DFT results

formula	method	remark	migration barrier of the pair of substitutional Mn and a vacancy on Cu sites (along [1-10]) [eV]
Mn diffusion along the Σ9 (111)/(-1-15)[1-10] asymmetric tilt grain boundary in fcc Cu	r2SCAN	this method missed its lab check; metastable, as the host can rebuild around the defect	0.63